formula	symmetry	system	theory	remark	result
MgYNi₂Si₂	P3̄m1	(101̄0) surface, 17.4 Å film	r2SCAN+rVV10	-	WF 4.78 eV
WMoS₂Se₂	Pmc2₁	-	r2SCAN+D3(BJ)	-	harmonic mean of the directional hole effective masses 0.820 m_0
InGa₆As₇	I4̄m2	neutral In-on-Ga antisite defect (In_Ga) (site 3 of 3), 28-atom cell	DD-r2SCANH	-	theoretical widest DOS gap near the Fermi level E_F 1.155 eV; theoretical energy separation between the highest filled and lowest empty states 1.155 eV
Ba2O	P4/nmm	(100) surface, 10.1 Å film	hybrid DFT (HSE06)	doubtful	DOS near E_F (about ±0.2 eV) 0.663 states/eV per atom
Ag2Cu2Al3	R3m	Ni substituting for Cu (next to 6 Al and 6 Cu), 1 in 8	DFT (PBEsol)	-	DOS near E_F (about ±0.4 eV) 0.301 states/eV per atom
Y₆RhZn	C2/m	-	vdW-DF3-opt1	-	DOS near E_F (about ±0.4 eV) 1.294 states/eV per atom
ordered PbS₀.₄Se₀.₆	Immm	(100) surface, 8.5 Å film	hybrid DFT (HSE06)	-	theoretical band gap 1.72 eV
Cs₃KHf₄Te₈	R3m	-	DFT (r2SCAN)	-	DOS near E_F (about ±0.4 eV) 0.483 states/eV per atom; mixing energy relative to KHfTe₂ and CsHfTe₂ in the R3m structure 8.772 meV per atom
GaAl₃N₃P	Cm	-	N12	-	theoretical widest DOS gap near the Fermi level E_F 0.343 eV; theoretical energy separation between the highest filled and lowest empty states 0.343 eV
Ba₂MgBi₂	C2/c	In-on-Mg substitution (In_Mg), 1 in 6	SevenNet-l3i5 (machine-learned potential)	-	substitution energy 0.56 eV
ZrPtIn	F4̄3m	(110) surface, 6.7 Å film	SG4	-	WF 3.80 eV
CdHgZn₃Se₅	Imm2	(100) surface, 4.1 Å film	DFT (r2SCAN)	-	CBM depth below vacuum 3.60 eV
V₆RhPt	Pm3̄	Co-on-Rh substitution (Co_Rh), 1 in 4	DFT (r2SCAN)	-	DOS near E_F (about ±0.4 eV) 1.070 states/eV per atom
Rb₄Al₂InGa₃	Cm	-	vdW-DF-cx	doubtful: it includes the strain energy of another functional's geometry	mixing energy relative to Rb₄Al₅In and Rb₄InGa₅ in the Imm2 structure -17.32 meV per atom
Au7CuAl2	I4/mmm	neutral Cu-on-Au antisite (11-fold site), 30-atom cell	r2SCAN+D3(BJ)	-	DOS near E_F (about ±0.4 eV) 0.297 states/eV per atom
LiSnS₂	R3̄m	neutral Li interstitial (Liᵢ), 28-atom cell, from the pure elements	hybrid DFT (HSE06)	doubtful: it includes the strain energy of another functional's geometry	ΔE_f -2.06 eV